[DFT (r2SCAN)] amorphous indium gallium zinc oxide with an atomic ratio of In:Ga:Zn = 3:1:2, In atom (bonded to 5 O; 3.40 Å from the defect) at an O vacancy holding one H (charge +1; as H on metal; the missing O was bonded to 2 In, 1 Ga and 1 Zn; nearest metals Zn at 1.8 Å, In at 2.0 Å, In at 2.1 Å, Ga at 2.8 Å and Ga at 3.5 Å) (remark: such values missed their lab check, which had only other elements; a learned potential made the glass): C_Q (e²qQ/h) of ¹¹⁵In = -268 MHz, EFG tensor asymmetry = 0.57
[scalar-relativistic CCSD(T)] Cu–Cs pair (neutral atoms, isolated), lowest electronic state found, head-on collision, by centre-of-mass energy (remark: not checked against measurements): r_min(E = 1 eV) = 2.038 Å, r_min(E = 3 eV) = 1.877 Å, r_min(E = 10 eV) = 1.632 Å, r_min(E = 30 eV) = 1.381 Å, r_min(E = 100 eV) = 1.105 Å
[DD-RSH-CAM] 2H-MoSe2, point defect Cl(i) (remark: a lower state may be missing; this method missed its lab check): transition level (+/−) above E_v = 0.28 eV, transition level (+/−) below E_c = 1.11 eV
[rev-vdW-DF2] Mo(NH2)(CO)* → Mo(NH2)* + CO* on the Mo/N-terminated β-Mo2N(001) surface (remark: this method missed its lab check): energy barrier for the surface reaction from the adsorbed initial state = 0.60 eV
[r2SCAN+rVV10] zinc blende InAs, point defect P(i): QTAIM charge of the P atom with the defect in the +1 charge state = -0.43 e
[RPBE//rev-vdW-DF2] the reaction CH2CHCHC* → CHCHCHC* + H* on Si-terminated C54-TiSi2(111) (remark: not checked against measurements; the surface itself rearranges): energy of reaction with all species adsorbed separately = 0.27 eV
[r2SCAN on r2SCAN+rVV10 geometries] hydrogenated amorphous carbon (a-C:H, 36 at.% H, C96H54 cell), one Xe atom, at one cell's lowest site, centred 2.79 Å from the nearest atom of the undisturbed glass, closest contact Xe to H 2.85 Å (remark: not checked against measurements; the glass is a bond-switching model): dissolution energy (referenced to the free gas, negative if favorable) = 0.06 eV
[ωB97M-V//r2SCAN+rVV10] a-HfO2 (6.7 OH/nm²), reaction Hf(NMe2)4 → HfC8H24N4(H)* (in which the surface's O-H bond parts, with what it took from the surface in brackets; Hf(NMe2)4 = tetrakis(dimethylamido)hafnium) at a full inhibitor layer of trichloro(propyl)silane (bound by Si(nPr)Cl3 + H* → SiC3H7Cl2* + HCl; 2.5 per nm²), less one molecule per cell,, 1.19 nm² cell (remark: not checked against measurements; a product has no bond to the surface, and might desorb; one patch of a glass that a learned potential made): reaction energy from the separated reactants to the adsorbed products = -1.16 eV
[LAK on r2SCAN geometries] gallium zinc oxide (amorphous, 5 Ga per 1 Zn), Ga atom (neighbours O at 1.83, 1.85 and 1.92 Å; nearest metal Ga at 2.79 Å; 1.84 Å from the defect) with the most spin in its sphere at an O vacancy holding one H (charge 0; as H on metal; the missing O was bonded to 2 Ga and 1 Zn; nearest metals Ga at 1.6 Å, Ga at 1.8 Å, Zn at 2.2 Å, Ga at 2.9 Å and Ga at 3.1 Å) (remark: not checked against measurements; a learned potential made the glass; it may ionize in a larger cell; the isotropic part lacks core polarization; this form is never the stable one in HSE06): isotropic average Tr(A)/3 of the ⁶⁹Ga hyperfine tensor = 3190 MHz, smallest-magnitude ⁶⁹Ga A-tensor principal value = 3111 MHz, intermediate-magnitude principal component of the gallium-69 hyperfine interaction = 3115 MHz, ⁶⁹Ga HFC tensor principal value of greatest magnitude = 3344 MHz
[HSE06 ΔSCF on r2SCAN+rVV10 geometries] Si-face 4H-SiC(0001) with 1 ML of H in on-top sites, surface Si atom (bonded to 3 C, and to O of the adsorbate; level with the adsorbate-free surface's top heavy atom) beside reacted atomic O (turned into OH (with H from the slab, on Si)), coverage 1.02 per nm² (remark: other products may be lower): E_B(Si 2p3/2) (adsorbate-free surface E_vac = 0, calibrated to one experimental line) = 106.03 eV, Si 2p3/2 BE shift from the substrate signal = 0.39 eV
[HSE06 on r2SCAN geometries] amorphous-phase Ga2O3, O atom (neighbours Ga at 1.90 Å (which has 4 O), Ga at 1.91 Å (4 O), Ga at 1.96 Å (5 O); 2.48 Å from the defect) at an O vacancy (charge +2; the missing O was bonded to 3 Ga; nearest metals Ga at 2.3 Å, Ga at 2.4 Å, Ga at 2.7 Å, Ga at 3.0 Å and Ga at 3.3 Å) (remark: such values missed their lab check; a learned potential made the glass): C_Q(¹⁷O) = 7.75 MHz, EFG tensor asymmetry = 0.17
[DD-PBE0 on r2SCAN geometries] single Sn impurity atom in fluorosilicate glass (FSG) (SiOF) with 7% F, charge 0, mean over cells' lowest sites (remark: not checked against measurements; the glass is a bond-switching model): E_sol vs. isolated Sn atom = 0.05 eV
[ωB97M-V//r2SCAN+rVV10] amorphous form of HfOF2, reaction Hf* + 4 F* + Hhfac(g) → Hf vacancy + HfF3(hfac)(g) + HF(g) at a top Hf atom (originally bonded to 6 F), 1.39 nm² cell (remark: r2SCAN+rVV10 missed its lab check on which materials etch; one site of one small amorphous model): ΔE_rxn per atom removed (overall reaction) = 2.88 eV
[rev-vdW-DF2] Si substituting for one Ir atom at a depth of 0.8 Å in Si-terminated IrSi(011), axes b < a < c (remark: metastable, as the impurity lies lower away from the site): height of Si relative to the top atomic plane of the clean surface = -0.86 Å, deviation of the silicon atom from the regular lattice position = 0.45 Å, shortest distance from the Si atom to another Si atom = 2.45 Å, r(Si–nearest Ir) = 2.61 Å, AIM atomic charge q_Si = 0.45 e, greatest distance moved by a host atom = 0.54 Å
[DFT (r2SCAN)] amorphous-phase InGaZnO4, O atom (bonded to 1 In and 2 Zn; 2.97 Å from the defect) at an O vacancy holding one H (charge -1; as H on metal; the missing O was bonded to 1 In, 1 Ga and 1 Zn; nearest metals In at 1.6 Å, Ga at 1.7 Å, Zn at 2.5 Å, Zn at 2.7 Å and Ga at 3.7 Å) (remark: such values missed their lab check; a learned potential made the glass; metals trap two of the electrons, and in HSE06 such forms are almost never as stable as charge +1; the sign means little, as η is near 1): C_Q(¹⁷O) = 4.70 MHz, EFG tensor asymmetry = 0.91
[DFT-PBEsol] Σ9 (114)[1-10] symmetric tilt grain boundary in fluorite CoSi2 (remark: not checked against measurements; may include another fault beside the boundary; a lower structure may exist): grain-boundary energy, γ_GB = 1.201 J m-2
[r2SCAN+rVV10] Br/Ge(100)-(2×1) with Br-Ge-Ge-Br dimers, etch step (*Ge)GeBr3 → *GeBr + GeBr2(g) (GeBr2 leaving; once the site has reacted with 2 Br2), 1.28 nm² cell (remark: includes the strain of a crowded layer; may include the relief of strain in an etched pit; other bonds change too): zero-point correction to the reaction energy (to the separated products) = -0.04 eV
[LC-ωPBE-D3(BJ)/SMD//B3LYP-D4] titanium silicate model compound Si(OH)3-OTi(OH)3 undergoing H3PO4-facilitated Si–O hydrolysis in water, 3 further explicit waters, etchant at 1 mol/L, associative path (remark: this method missed its lab check; the metal has fewer neighbors than in many solids, so may react far more easily than its film; the metal may hold too few waters; forms with a further bridge, which can be much lower, were left out): activation free energy at 25 °C (largest rise from the reactants or any earlier minimum) = 82.3 kJ/mol, decadic logarithm of the Eyring–Polanyi rate per bond in s⁻¹ at 25 °C with etchant at 1 mol dm⁻³ = -1.6
[r2SCAN+rVV10] one He atom on free-standing graphene with a 21.8° tilt boundary of pentagons and heptagons, in its physisorption well: vertical distance from the central plane of the sheet = 2.98 Å, in-plane radial distance r from the defect center = 0.02 Å, Bader net charge Q_He = 0.00 e, minimum guest-to-sheet helium–carbon distance r_min = 3.30 Å, max. atomic displacement (sheet) = 0.04 Å, M_tot (spin) = 0.00 μ_B
[r2SCAN+rVV10] BPSG dielectric containing three boron and two phosphorus atoms per 14 silicon atoms (represented by Si28B6P4O75), reaction P=O + NH3 → P(NH2)-OH of one molecule with one P=O bond, at one 1.45 Å bond picked as typical, with the attacked P bonded to O at 1.45, O at 1.57, O at 1.57 and O at 1.60 Å, and the double bond's O to 1 P (remark: the glass is a bond-switching model; other bonds change too): zero-point shift in the energy of the molecular precursor state at the bond (free gas and empty glass as reference) = 0.18 eV
[harmonic transition-state theory on RPBE//rev-vdW-DF2] the reaction AlClI* → AlI* + Cl* on Al/Ni-terminated NiAl(110): lg(k_fwd/s⁻¹) at 200 °C = 6.6, lg(k_fwd/s⁻¹) at 300 °C = 7.6, lg(k_fwd/s⁻¹) at 400 °C = 8.3, log10 k_b (s⁻¹ per site, unit coverages) at 300 °C = 12.2
[rev-vdW-DF2] cyclic fragment cyclo[CH(SiCl)CHCHCHCH] on the Si-terminated PtSi(011) slab (cell axes b < a < c): minimum adsorbate–surface Si–Pt distance = 2.46 Å, shortest bond from adsorbate Si to surface Si = 2.47 Å, minimum adsorbate–surface C–Si distance = 1.95 Å, d_Cl–Si of the adsorbed species = 2.11 Å, d_Si–C of the adsorbed species = 1.98 Å, longest C-C bond length in the adsorbate = 1.57 Å
[PBE0-D3(BJ)] the gas-phase reaction Ru(acac)2(CO)2 + NH3 → Ru(NH2)(acac)(CO)2 + Hacac, acac: acetylacetonato (remark: not checked against measurements): enthalpy change of the reaction at 298 K = 123.9 kJ/mol, molar reaction entropy Δ_rS_m at 298 K and 1 bar = 64 J/(mol K)
[HSE06 ΔSCF on r2SCAN+rVV10 geometries] hydroxylated MgO(111), with 13.1 bridging OH per nm², surface O atom (bonded to 2 H; accepting 2 H bonds from O, donating an H bond to F; 2.3 Å above the adsorbate-free surface's top heavy atom) beside reacted HF (split into F (on Mg) and H2O (with OH from the slab, with no bond to the surface)), coverage 1.09 per nm² (remark: its lab check passed, but had no case like this; other products may be lower): E_B(O 1s) (adsorbate-free surface E_vac = 0, calibrated to one experimental line) = 536.91 eV, O 1s BE shift from the substrate signal = 4.83 eV
[DFT-PBEsol] a W vacancy in a stack of amorphous SiO2 between W(110) electrodes with 1.8 more O per nm², in the electrode's outer plane at interface 1, at a site bonded to 2 O + 8 W, 8.8×10¹³ per cm² (remark: one site in one model; only its sign was checked against measurements): change in electron barrier height, ΔΦ_B,n (positive = higher EWF) = 0.07 eV
[rev-vdW-DF2] Mo_W point defect in 1L Janus WSSe (2H), free-standing (remark: not checked against measurements): E_f (q = 0) relative to bcc Mo and bcc W = -0.30 eV
[DFT (r2SCAN)] Co at a Σ = 13 (320)[001] symmetric tilt GB in face-centred cubic Cu, one solute atom per 0.69 nm² (remark: only its sign was checked against measurements): solute-induced change in the work of separation per solute atom in the Rice-Wang model, lowest-energy site on either fracture surface (negative = embrittling) = -0.01 eV, work of separation with solute minus that without, per area (solute at the most stable site of either fracture surface) = 0.00 J m-2
[rev-vdW-DF2 on r2SCAN+rVV10 geometries] one Ga adatom on free-standing monolayer h-BN with a tetravacancy (one N and its three neighbours removed) whose 6 rim atoms each hold one H (remark: not checked against measurements): ΔE‡ for passage through the sheet, relative to the landing site = 1.07 eV
[ωB97M-V//ωB97X-D3(BJ)] gas-phase formation of TaClI4 and Al(CH3)2I from TaI5 and Al(CH3)2Cl via ligand exchange (remark: not checked against measurements): ΔH of reaction at 298 K = -6.2 kJ/mol, ΔG_rxn (100 °C, 1 bar) = -10.2 kJ/mol, ΔG_rxn (200 °C, 1 bar) = -11.6 kJ/mol, ΔG_rxn (300 °C, 1 bar) = -13.0 kJ/mol, ΔG_rxn (400 °C, 1 bar) = -14.6 kJ/mol
[r2SCAN+rVV10//rev-vdW-DF2] MoO2Cl2(ads) → MoOCl2(ads) + O(ads) on MoSi2(112) (tetragonal, Si termination, H precoverage 7.3 nm⁻²), 1.24 nm² cell (remark: the same calculation in rev-vdW-DF2 missed its lab check on clean surfaces' barriers; the surface itself rearranges; the layer rearranges into a higher form than its reference, and a lower one may exist): E_a,app (from the gas-phase reactant) = -2.69 eV
[scalar-relativistic r2SCAN] Cr–Ir pair (neutral atoms, isolated), lowest electronic state found: energy of the highest occupied orbital at an internuclear distance of 0.3 Å = -5.57 eV, energy of the highest occupied orbital at an internuclear distance of 0.35 Å = -6.15 eV, energy of the highest occupied orbital at an internuclear distance of 0.4 Å = -3.61 eV, energy of the highest occupied orbital at an internuclear distance of 0.45 Å = -3.73 eV, energy of the highest occupied orbital at an internuclear distance of 0.5 Å = -3.64 eV, energy of the highest occupied orbital at an internuclear distance of 0.6 Å = -3.76 eV
[rev-vdW-DF2] the reaction cyclo[C(CH2CH3)CCHCHCH]* + O* → cyclo[C(CHCH3)CCHCHCH]* + OH* on Ru(10-15): d(C–H) at the transition state for the bond being cleaved = 1.56 Å, forming H-O bond distance at the TS = 1.38 Å, absolute value of the transition-state imaginary frequency, frozen slab = 1522 1/cm, transition-state net Bader charge of the adsorbate = -1.46 e, ZPE(TS) − ZPE(reactant state) = -0.16 eV